At the optB88-vdW//r²SCAN+rVV10 level, the reaction C4H9S* + NH3 → BuSH + NH2* at a full inhibitor layer of butanethiol (bound by BuSH → C4H9S* + ½ H2; 5.7 per nm²) on clean Ru(0001) (1.57 nm² supercell) (remark: r2SCAN+rVV10 missed its lab check on layers' densities and losses) shows a reaction energy (from the separated reactants to the adsorbed products) of 0.92 eV, a reaction energy (from the separated reactants to the separated products) of 1.83 eV and a desorption energy of the gaseous product of 0.91 eV.
According to r²SCAN+rVV10, the reaction Mo(CO)6 → Mo(CO)5* + CO* (dissociative adsorption) on clean Mo(110) (1.12 nm² surface cell) (remark: not checked against measurements) has a reaction energy (from the separated reactants to the product) of -5.77 eV and a reaction energy (from the separated reactants to the product, at the best site found) of -6.45 eV.